1. tetragonal Ru2YP2 (space group I4/mmm), cell and coordinates from the r²SCAN meta-GGA: r²SCAN+SOC ballistic conductance per area (across the (001) plane) 0.567 ×10¹⁵ S/m², ballistic conductance per area (across the (100) plane) 0.409 ×10¹⁵ S/m², ballistic conductance per area (across the (110) plane) 0.390 ×10¹⁵ S/m², ballistic conductance per area (across the (101) plane) 0.443 ×10¹⁵ S/m², ballistic conductance per area (across the (111) plane) 0.419 ×10¹⁵ S/m²
2. hexagonal Cu9Mg2La (space group P63/mmc), cell and coordinates from the r²SCAN meta-GGA: DFT-HSE06 ballistic conductance per area (across the (0001) plane) 0.409 ×10¹⁵ S/m², ballistic conductance per area (across the (10-10) plane) 0.351 ×10¹⁵ S/m², ballistic conductance per area (across the (11-20) plane) 0.357 ×10¹⁵ S/m², ballistic conductance per area (across the (10-11) plane) 0.364 ×10¹⁵ S/m²
3. B2 rhodium aluminide: RPBE (remark: not checked against measurements) ballistic conductance per area (across the (001) plane) 0.478 ×10¹⁵ S/m², ballistic conductance per area (across the (110) plane) 0.420 ×10¹⁵ S/m², ballistic conductance per area (across the (111) plane) 0.427 ×10¹⁵ S/m², ballistic conductance per area (mean over all planes) 0.440 ×10¹⁵ S/m²
4. Lu2AlSi2 (space group Immm), r2SCAN structure, axes a < b < c: LAK ballistic conductance per area (across the (001) plane) 0.331 ×10¹⁵ S/m², ballistic conductance per area (across the (100) plane) 0.429 ×10¹⁵ S/m², ballistic conductance per area (across the (010) plane) 0.664 ×10¹⁵ S/m², ballistic conductance per area (across the (110) plane) 0.529 ×10¹⁵ S/m², ballistic conductance per area (across the (101) plane) 0.422 ×10¹⁵ S/m², ballistic conductance per area (across the (011) plane) 0.595 ×10¹⁵ S/m²